With TASK on r2SCAN geometries, we obtain for Mo-doped α-Ga₂O₃ (R-3c) with 3.12% of the Ga sites substituted (1.3×10²¹ cm⁻³) (periodic array of neutral dopants, at the undoped r2SCAN lattice, no spin-orbit coupling) (remark: not checked against measurements) a computed mean in-gap impurity-band position ⟨E_IB⟩ − E_VBM (majority spin) of 2.99 eV, a computed low-energy edge of the spin-majority impurity band (IB) in the forbidden gap, measured from the VB top of 2.95 eV, a computed energy above E_v of the top of the majority-spin impurity band in the band gap of 3.06 eV, a fractional occupancy f of the majority-spin impurity band within the gap of 100 %, a Mo site-projected character of the majority-spin impurity band (IB) within the bandgap of 79 % and a weight of the majority-spin in-gap impurity band on the neighbors of Mo of 13 %.

With TASK on r2SCAN geometries, we obtain for Hf-doped GaAs (F-43m, 3.4×10²⁰ cm⁻³, 1.56% of Ga sites substituted) (periodic array of neutral dopants, at the undoped r2SCAN lattice, no spin-orbit coupling) (remark: not checked against measurements) a computed mean in-gap impurity-band position ⟨E_IB⟩ − E_VBM (majority spin) of 1.55 eV, a computed low-energy edge of the spin-majority impurity band (IB) in the forbidden gap, measured from the VB top of 1.47 eV, a computed energy above E_v of the top of the majority-spin impurity band in the band gap of 1.57 eV, a fractional occupancy f of the majority-spin impurity band within the gap of 70 %, a Hf site-projected character of the majority-spin impurity band (IB) within the bandgap of 63 % and a weight of the majority-spin in-gap impurity band on the neighbors of Hf of 4 %.